Q: What does RPBE give for Cl impurity at the Σ9 (114)[1-10] symmetric tilt grain boundary in face-centered cubic Cu (one solute atom per 1.08 nm²) (remark: the same calculation in r2SCAN missed its lab check)?
A: The segregation energy at the preferred site with respect to the substitutional position in bulk Cu (negative = exothermic) is -0.49 eV.